DFT results

| Compound | Space group | Functional | Single-crystal elastic constant C44 [GPa] | Polycrystalline Poisson's ratio ν (Hill average) | Isotropic aggregate VP [km/s] | vt (polycrystal) [km/s] | Debye temperature from elastic wave velocities [K] |
|---|---|---|---|---|---|---|---|
| YPtAs | P63mc | MACE-MPA-0 (machine-learned potential) | 35.92 | 0.350 | 4.121 | 1.982 | 241.9 |